Crystal; System; Theory; Remark; Result
conversion of adsorbed CH3CH(CH3)OH to adsorbed CH3CH(CH2)OH plus adsorbed hydrogen on Rh(111) covered beforehand by 1.3 hfac per nm²; 1.57 nm² cell, hfac: hexafluoroacetylacetonate; optB88-vdW//rev-vdW-DF2; the same calculation in rev-vdW-DF2 missed its lab check on clean surfaces' barriers; Ea from the adsorbed reactant 0.68 eV
wurtzite AlN; Ti atom occupying an Al lattice site, charge 0, spin 1/2, about Cs symmetry, nucleus: Al with 4 N at 1.88 to 1.90 Å, 3.16 Å from the atom with the most spin, mean of 2 alike; HSE06 hybrid DFT; -; "quadrupole coupling constant CQ(²⁷Al) 2.18 MHz; η 0.76; integrated spin magnetization in the atom's Voronoi volume 0.006 electrons; s-orbital spin population in the atom's PAW sphere 0.001 electrons; p-orbital spin population in the atom's PAW sphere 0.002 electrons; d-orbital spin population in the atom's PAW sphere 0.001 electrons"